A 2D sheet of O1 Pb1 was studied in SCAN, where its VBM depth below vacuum equals 4.75 eV.
Within r²SCAN, the Al1 As2 Ga1 (010) surface (space group Cm, #8) (11.9 Å film) is found to have a VBM depth below vacuum of 5.49 eV.
A sheet of Li3AlGa2S6 (space group C2) (2 layers) was studied in PBE+D3(BJ), where its VBM depth below vacuum equals 6.81 eV.
The neutral point defect V_Te (next to 1 Bi and 2 Sb) in a sheet of Bi1 Sb1 Te3 (20-atom cell) was studied in PBEsol (remark: doubtful), where its VBM depth below vacuum equals 4.67 eV.
A 2D sheet of Mo1 S4 Se2 W2 (space group Cm, #8) (1 layer) was studied in r2SCAN+rVV10 (remark: doubtful), where its VBM depth below vacuum equals 6.04 eV.
the Al4 As4 Ga1 P1 (112̄0) surface (space group R3m, #160) (4.0 Å film) was studied in PBEsol+D3(BJ)-ATM, where its VBM depth below vacuum equals 5.58 eV.
the Ge1 O4 Sn1 (100) surface (space group P4̄2₁m, #113) (9.2 Å film) was studied in PBE0@PBE, where its VBM depth below vacuum equals 9.81 eV.
Within PBE+D3, the C4 Si3 Sn1 (112̄0) surface (space group P3m1, #156) (8.1 Å film) is found to have a VBM depth below vacuum of 4.94 eV.
Within PBE+D3(BJ), a 2D sheet of Hf1 Pt2 Se6 (space group C2/m, #12) (2 layers) is found to have a VBM depth below vacuum of 5.21 eV.
A 2D sheet of Mo1 Se1 Te1 (space group P6₃mc, #186) (1 layer) was studied in LDA (remark: doubtful), where its VBM depth below vacuum equals 5.05 eV.
Within PBE+D3, the (11-20) surface of CuPt-ordered InGaAs2 (space group R3m) (8.4 Å film) is found to have a VBM depth below vacuum of 4.95 eV.
A 2D sheet of CdI2-type PtO₂ (2 layers) was studied in HSE06@PBE, where its VBM depth below vacuum equals 8.04 eV.
A 2D sheet of Ce1 O2 S2 Zr1 (space group R3m, #160) (1 layer) was studied in LDA (remark: doubtful), where its VBM depth below vacuum equals 7.48 eV.
The (010) surface of YSc2In2N5 (space group Imm2) (9.2 Å film) was studied in LDA, where its VBM depth below vacuum equals 4.23 eV.
Within PBE, the (001) facet of molybdomenite (PbSeO₃) (6.4 Å film) is found to have a VBM depth below vacuum of 5.98 eV.
Within LDA, the (10-10) surface of wurtzite InN (space group P63mc) (12.2 Å film) is found to have a VBM depth below vacuum of 5.46 eV.
the Pb2 Se3 Sn1 (100) surface (space group I4/mmm, #139) (4.3 Å film) was studied in HSE06, where its VBM depth below vacuum equals 5.10 eV.
Within PBE, the (11-20) surface of InAl2P2As (space group P3m1) (8.0 Å film) is found to have a VBM depth below vacuum of 5.45 eV.
Within PBEsol, the (11-20) surface of Al2PSb (space group R3m) (8.2 Å film) is found to have a VBM depth below vacuum of 5.16 eV.
Within r²SCAN, the Ge3 Si1 Sn2 (100) surface (space group Imm2, #44) (4.2 Å film, hydrogen-capped) is found to have a VBM depth below vacuum of 4.94 eV.
Within LDA, a 2D sheet of Pt1 S4 Sn1 (space group P2/m, #10) (2 layers) is found to have a VBM depth below vacuum of 6.27 eV.
Within PBE, the tetragonal HfO₂ (100) surface (5.3 Å film) is found to have a VBM depth below vacuum of 4.53 eV.
the Al4 As5 Ga1 (100) surface (space group Imm2, #44) (6.0 Å film) was studied in PBEsol, where its VBM depth below vacuum equals 5.30 eV.
Within PBE+D3(BJ), the (11-20) surface of Cd2PCl (space group P3m1) (4.3 Å film) is found to have a VBM depth below vacuum of 5.67 eV.